Simulation summary

Within r2SCAN, a neutral Hf vacancy in HfPtSi [Pnma] (24-atom cell, from the pure elements) is found to have a defect formation enthalpy ΔH<sub>f</sub> of 3.56 eV.

Within PBEsol, the (100) facet of Ga<sub>2</sub>AlP<sub>2</sub>Sb [I-4m2] (slab thickness = 8.1 Å) (remark: doubtful: it includes the strain energy of another functional's geometry) is found to have a surface energy per unit area of 0.72 J m-2.